First-principles data

ZnSrI4 [I-42m] by r2SCAN+rVV10 => density ρ 4.66 g/cm³, energy above the convex hull of competing phases 47 meV atom⁻¹, cohesion energy 2.83 eV per atom
PdZn2O3 [P42/mmc] by DFT (r2SCAN) => density ρ 6.53 g/cm³, energy above the convex hull of competing phases 44 meV atom⁻¹, cohesion energy 3.84 eV per atom